α-quartz SiO2(0001) with 9.7 geminal silanols per nm², etch step (*O)2Si(OH)2 + HF(g) → (*O)SiF(OH)2 + *OH (HF breaking the Si-O back bond), 1.44 nm² cell / ωB97M-V//r2SCAN+rVV10 (remark: not checked against measurements) / adsorption energy before reaction (negative if bound) -0.46 eV / reaction energy (from the separated reactants to the product) 0.07 eV / reaction energy (from the separated reactants to the product, at the best site found) -0.21 eV
low-density amorphous InGaZnO4 (4.75 g/cm³), In atom (neighbours O at 2.10, 2.11, 2.15, 2.19 and 2.22 Å; nearest metal Ga at 3.01 Å; 7.28 Å from the defect) at an O vacancy holding one H (charge 0; as H on metal; the missing O was bonded to 1 Ga and 3 Zn; nearest metals Ga at 1.6 Å, Zn at 1.8 Å, Zn at 2.2 Å, Zn at 3.7 Å and Zn at 3.8 Å) / r²SCAN (remark: not checked against measurements; a learned potential made the glass; this method's Ga and In couplings were 30 to 70% too small in two measured radicals; the isotropic part lacks core polarization; this form is never the stable one in HSE06) / isotropic ¹¹⁵In hyperfine coupling 108 MHz / principal ¹¹⁵In hyperfine value (smallest in size) 106 MHz / principal ¹¹⁵In hyperfine value (middle in size) 106 MHz / principal ¹¹⁵In hyperfine value (largest in size) 113 MHz
HfZrO4 [Pc], Sb on Hf's site, polar orthorhombic phase, Hf and Zr in alternate (001) planes, charge +1, atom: Hf with 7 O at 2.02 to 2.40 Å, 3.5 Å from the defect / r2SCAN ΔSCF (remark: such values missed their lab check, which had only other elements; the frozen core may make Hf's shifts 10 to 20% too large) / core-level Hf 4f binding-energy shift (relative to the perfect crystal) 0.20 eV / initial-state part of the Hf 4f shift (relative to the perfect crystal) 0.19 eV / final-state (screening) part of the Hf 4f shift (relative to the perfect crystal) 0.01 eV
clean (0001) facet of Ru, reaction [C4H9S]* + Hf(MeCp)2Me(OMe) → Me* + [C4H9S]Hf(MeCp)2(OMe) (Hf(MeCp)2Me(OMe) = methoxo(methyl)bis(methylcyclopentadienyl)hafnium) at a full inhibitor layer of butanethiol (bound by BuSH → C4H9S* + ½ H2; 5.7 per nm²), less one molecule per cell,, in-plane cell area 1.57 nm², pressure of the gas 10 Pa / transition-state theory on r2SCAN+rVV10 (remark: not checked against measurements; from a constrained structure, not a true saddle; the final products' energy is unknown; with estimated vibrations) / log10 of the net rate per site in s⁻¹, ignoring competing reactions (150 °C) -40.2 / log10 of the net rate per site in s⁻¹, ignoring competing reactions (250 °C) -33.4 / log10 of the net rate per site in s⁻¹, ignoring competing reactions (350 °C) -28.7
diamond cubic Si [Fd-3m], vacancy of Si next to interstitial H, in its lowest form at each charge / r²SCAN / relaxation volume (charge +1, Fermi level at the valence band top) -3.1 Å³ / relaxation volume (charge +1, Fermi level at the conduction band bottom) -6.0 Å³ / slope of the formation energy with tensile biaxial strain in the (001) plane (charge +1, Fermi level at the valence band top) 24 meV/% / slope of the formation energy with tensile strain under uniaxial stress along [110] (charge +1, Fermi level at the valence band top, minimum over orientations) -39 meV/% / slope of the formation energy with tensile strain under uniaxial stress along [110] (charge +1, Fermi level at the valence band top, maximum over orientations) 61 meV/%
F at an asymmetric GB (Σ75, misorientation angle 52.2°, planes (3 -4 0)/(2 -11 10)) in Mo (bcc), minimum-energy arrangement found, solute density 2.69 atoms nm⁻² / r²SCAN (remark: the solute changed the boundary's structure; a lower structure may exist) / shortest F-Mo distance 2.12 Å / mean Bader charge of the F solute atoms -0.77 e / mean Voronoi volume of the F solute atoms 13.0 Å³
ordered Sc0.125Al0.875N [Cm, monoclinic], Fe interstitial, atomically ordered alloy / r²SCAN / Bader charge of the Fe atom (defect charge +3) 1.02 e / Bader charge of the Fe atom (defect charge +2) 0.71 e / Bader charge of the Fe atom (defect charge +1) 0.47 e / Bader charge of the Fe atom (defect charge 0) -0.19 e / Bader charge of the Fe atom (defect charge -1) -0.65 e
clean Ge(001)-2×1, reaction AsH3(g) → AsH2* + H* (dissociative adsorption; AsH2 goes to the Ga atom and H to the Ge atom) at the two atoms of one dimer (bare Ge and bare Ga), 2.56 nm² cell / transition-state theory on r2SCAN+rVV10 (remark: this method missed its lab check on barriers; a higher saddle may lie on the way; the adsorbed state is at another site) / log10 of the rate constant of crossing the barrier in s⁻¹ (from the adsorbed state, 300 °C) 6.4 / log10 of the rate constant of crossing the barrier in s⁻¹ (from the adsorbed state, 400 °C) 7.4 / log10 of the rate constant of crossing the barrier in s⁻¹ (from the adsorbed state, 500 °C) 8.1
CuAl2 [I4/mcm], Li on Cu's site, rich limits set by the pure elements or spontaneous vacancies, ignoring other compounds / optB86b-vdW on r2SCAN geometries (remark: not checked against measurements) / solution energy (Cu-rich, Li from bulk Li) 0.56 eV / solution energy (Al-rich, Li from bulk Li) 0.08 eV
bare TiN(100), RuO4 adsorbed on a full inhibitor layer of pivalic acid (bound by tBuCOOH → C5H9O2* + ½ H2; 3.9 per nm²), 1.78 nm² cell, gas at 10 Pa / transition-state theory on rev-vdW-DF2//r2SCAN+rVV10 (remark: not checked against measurements; each molecule is taken to wait as the bound ion; its electronic state is in doubt; the adsorbed precursor is ionized, so this holds only at about one per cell; the reference layer relaxed to a lower form; with estimated vibrations) / log10 of the equilibrium fractional coverage by the intact molecule, ignoring reactions (250 °C) -3.6
vacuum-separated ZrO2 (011) slab containing 8 cation planes and constructed from the non-centrosymmetric orthorhombic structure (space group Pca2_1), polar axis c, with 1 × (O added as a peroxide) on each face per 38 Å² cell, faces named by its polarization as cut / PBEsol on r2SCAN+rVV10 geometries (remark: not checked against measurements; the film left that phase as it relaxed, and what it became depends on the search) / excess energy per surface area (mean of both faces, relative to the crystal and free O2 at 0 K) 1.203 J/m² / energy relative to the bulk monoclinic (P21/c) phase and free O2 at 0 K 407.3 meV per cation / vacuum level at the polarization's positive face minus that at its negative face -0.01 eV
amorphous In-Ga oxide (In:Ga = 1:5), H atom (of a hydroxyl; nearest O at 0.965 and 2.31 Å; its O has Ga at 1.94 Å (which has 5 O), In at 2.18 Å (5 O)) at interstitial H (charge -1; as a hydroxyl; nearest metals Ga at 2.4 Å, Ga at 2.7 Å, In at 2.7 Å, Ga at 2.9 Å and Ga at 3.6 Å) / LAK on r2SCAN geometries (remark: such values missed their lab check, which had only other elements; a learned potential made the glass; metals trap two of the electrons, and in HSE06 such forms are almost never as stable as charge +1; includes a lasting rearrangement of the glass) / quadrupole coupling C_Q of ²H 0.304 MHz / field-gradient asymmetry η 0.06
amorphous HfO2 with 6.7 OH/nm², reaction O-[C5H13O2Si]* + Hf(OtBu)4 → O-Hf(OtBu)3* + [C5H13O2Si]OtBu* (Hf(OtBu)4 = tetrakis(tert-butoxo)hafnium) at a full inhibitor layer of trimethoxy(propyl)silane (bound by Si(nPr)(OMe)3 + H* → SiC5H13O2* + CH4O; 2.5 per nm²), 1.19 nm² surface unit cell / rev-vdW-DF2//r2SCAN+rVV10 (remark: not checked against measurements; a higher saddle may lie on the way; an unconfirmed saddle; one patch of a glass that a learned potential made) / transition-state energy (relative to the separated reactants) 2.58 eV
initially bare Cu(110), after adsorbing 16.7 F per nm², 0.72 nm² cell / rev-vdW-DF2//r2SCAN+rVV10 (remark: a rebuilt layer, which a real surface needn't reach; r2SCAN+rVV10 missed its lab check on level shifts) / work function 6.62 eV / change in work function from the unmodified surface 1.90 eV
gaseous bis(ethylcyclopentadienyl)ruthenium (Ru(EtCp)2), C atom (bonded to H, 2 C and Ru; the higher in binding energy of 2 such; one of 4 alike), isolated-molecule calculation / RPBE ΔSCF on r2SCAN+rVV10 geometries (remark: its lab check passed, but lacked some of these elements) / core-level C 1s binding energy (from the vacuum level, calibrated to one measured line) 289.79 eV / core-level C 1s binding-energy shift (relative to C bonded to 4 H in gaseous CH4) -1.05 eV
a-InGaZnO (In:Ga:Zn = 4:1:1), In atom (bonded to 5 O; 3.00 Å from the defect) at an O vacancy holding one H (charge -1; as H on metal; the missing O was bonded to 4 In; nearest metals Ga at 1.7 Å, In at 1.7 Å, In at 1.8 Å, In at 3.2 Å and Zn at 3.6 Å) / r²SCAN (remark: not checked against measurements; a learned potential made the glass; it may ionize in a larger cell; metals trap two of the electrons, and in HSE06 such forms are almost never as stable as charge +1; without the cell's charged background, about 0.2 eV higher per unit of positive charge; with the core hole its sign may differ) / initial-state In 1s binding-energy shift (relative to its element's mean in the defect-free film) 0.15 eV / initial-state In 1s binding-energy shift (relative to the same atom without the defect) -0.24 eV